| Crystal | Case | Method | Remark | Zr 3d5/2 core ionization energy (relative to the vacuum level of the surface with no adsorbate, calibrated using one experimental peak) [eV] |
|---|---|---|---|---|
| hydroxylated (1̄11) face of monoclinic-phase ZrO₂ bearing 4.5 bridging OH groups per square nanometer | surface Zr atom (bonded to 6 O, and to O of the adsorbate; 1.8 Å below the adsorbate-free surface's top heavy atom) beside intact adsorbed MoO2Cl2, coverage 0.75 per nm² | HSE06 ΔSCF on r2SCAN+rVV10 geometries | its lab check passed, but had no case like this; its calibration, in a metal, may not carry over; a bond of the surface opens; less sure for a transition metal in a compound | 186.26 |
| (101) surface of α-cristobalite SiO₂ with a single-silanol density of 4.9 nm⁻² | Zr atom (in Cl3H2HfO3Zr; bonded to 3 O, and to 2 O of the surface) of the adsorbed product of the step Zr-O-H* + HfCl4 → Zr-O-HfCl3* + HCl (earlier: ZrCl4 binds at O-H and loses Cl as HCl, then H2O replaces the grafted group's Cl with OH, releasing HCl (three times)), coverage 0.61 per nm² | PBEsol ΔSCF on r2SCAN+rVV10 geometries | its lab check passed, but had no case like this; its calibration, in a metal, may not carry over; the product may have lower forms; less sure for a transition metal in a compound | 188.10 |